{"compound": "triclinic Hf₄La₂LiNaO₁₂", "space_group": "P1, No. 1", "method": "PBEsol", "remark": "doubtful", "electron effective mass [m_e]": 0.82}
{"compound": "Ga3Al2Sb5", "space_group": "C2", "method": "r2SCAN", "remark": "doubtful", "electron effective mass [m_e]": 0.16}
{"compound": "HgSO4", "space_group": "F-43m", "system": "at 6 GPa", "method": "PBE+SOC", "electron effective mass [m_e]": 0.51}
{"compound": "NaNbSeS", "space_group": "P-6m2", "system": "-0.75% uniaxial strain along [0001]", "method": "PBE+rVV10L", "electron effective mass [m_e]": 0.53}
{"compound": "monoclinic Au₂GeO₂", "space_group": "C2/c, No. 15", "method": "LAK", "electron effective mass [m_e]": 0.72}
{"compound": "rhombohedral SnAl₂SrO₆", "space_group": "R32, No. 155", "method": "PBEsol", "electron effective mass [m_e]": 0.26}
{"compound": "chalcopyrite copper thiogallate", "space_group": "I4̄2d, No. 122", "method": "PBE", "electron effective mass [m_e]": 0.11, "lab value": "electron mass = 0.13 m_e (phase-shift-difference)"}
{"compound": "monoclinic ZnCd₃Te₄", "space_group": "Cm, No. 8", "system": "under biaxial strain of -3% in the (001) plane", "method": "PBEsol", "electron effective mass [m_e]": 0.07}
{"compound": "tetragonal barium calcium tungsten oxide", "space_group": "I4/m, No. 87", "system": "under biaxial strain of -4.5% in the (110) plane", "method": "LDA", "remark": "doubtful", "electron effective mass [m_e]": 0.77}
{"compound": "edgarbaileyite (Hg₆Si₂O₇)", "system": "ε_[010] = +1%, uniaxial", "method": "PBEsol", "remark": "doubtful: the k-points may have missed a band edge, or a crossing of bands", "electron effective mass [m_e]": 0.47}
{"compound": "monoclinic Ga₂InN₃", "space_group": "Cm, No. 8", "system": "under biaxial strain of -3% in the (001) plane", "method": "PBEsol", "electron effective mass [m_e]": 0.11}
{"compound": "hexagonal Sc₂BeP₂S", "space_group": "P6̄m2, No. 187", "method": "SCAN", "electron effective mass [m_e]": 0.64}
{"compound": "monoclinic Ga₈P₃As₃Sb₂", "space_group": "Pm, No. 6", "method": "r2SCAN", "electron effective mass [m_e]": 0.07}
{"compound": "hexagonal B₂NP", "space_group": "P6̄m2, No. 187", "system": "under an applied pressure of 4 GPa", "method": "PBE+D3(BJ)", "electron effective mass [m_e]": 0.09}
{"compound": "BaPbHf2O6", "space_group": "P4/mmm", "method": "PBEsol", "remark": "doubtful", "electron effective mass [m_e]": 0.83}
{"compound": "monoclinic AlGa₂SbAs₂", "space_group": "Cm, No. 8", "method": "PBEsol", "electron effective mass [m_e]": 0.04}
{"compound": "trigonal ZnCdS₂", "space_group": "P3m1, No. 156", "system": "+3% (0001) biaxial strain, out-of-plane dimension fixed", "method": "PBE+U", "electron effective mass [m_e]": 0.15}
{"compound": "Ba3SrZr2O8", "space_group": "Amm2", "system": "+3% uniaxial strain along [001], other dimensions held", "method": "PBEsol", "remark": "doubtful", "electron effective mass [m_e]": 0.53}
{"compound": "LiYNCl", "space_group": "R3m", "method": "LDA", "electron effective mass [m_e]": 0.68}
{"compound": "trigonal Al₂Y₃InN₆", "space_group": "P3m1, No. 156", "method": "PBE", "electron effective mass [m_e]": 0.19}
{"compound": "Ge2STe", "space_group": "Cm", "method": "PBE", "electron effective mass [m_e]": 0.20}
{"compound": "cubic VCa₃S₄", "space_group": "Pm3̄m, No. 221", "method": "PBEsol", "electron effective mass [m_e]": 1.07}
{"compound": "GaInS₂", "system": "2D sheet, +0.5% equibiaxial in-plane strain", "method": "PBEsol", "electron effective mass [m_e]": 0.21}
{"compound": "AlInPAs", "space_group": "R3m", "system": "+1.6% biaxial strain in the (11-20) plane", "method": "r2SCAN", "electron effective mass [m_e]": 0.10}
{"compound": "orthorhombic Al₂Sc₃N₅", "space_group": "Immm, No. 71", "system": "shear strain of +4.5% between the [100] and [001] directions", "method": "LDA", "electron effective mass [m_e]": 0.34}
{"compound": "CdZn6O7", "space_group": "Imm2", "system": "on the lattice of MgZn6O7", "method": "PBE", "electron effective mass [m_e]": 0.09}
{"compound": "Sr2YInSe5", "space_group": "Cmc21", "system": "on the lattice of Ba2YInSe5", "method": "r2SCAN", "electron effective mass [m_e]": 0.25}
{"compound": "ScAsSe2Te", "space_group": "R3m", "method": "PBE+D3(BJ)", "remark": "doubtful: the gap is so narrow that the bands may be inverted", "electron effective mass [m_e]": 0.57}
{"compound": "trigonal ZrSiC₂", "space_group": "P3m1, No. 156", "method": "PBEsol", "remark": "doubtful", "electron effective mass [m_e]": 0.59}
{"compound": "hexagonal SnNaP", "space_group": "P6₃mc, No. 186", "method": "PBE", "electron effective mass [m_e]": 0.28}
{"compound": "orthorhombic Mo₃WTe₈", "space_group": "Imm2, No. 44", "system": "ε_[100] = +0.5%, uniaxial", "method": "rev-vdW-DF2", "remark": "doubtful: the k-points may have missed a band edge, or a crossing of bands", "electron effective mass [m_e]": 0.50}
{"compound": "trigonal Pb₆SeTe₅", "space_group": "P3̄m1, No. 164", "system": "ε_[112̄0] = -2%, uniaxial", "method": "LAK", "electron effective mass [m_e]": 0.16}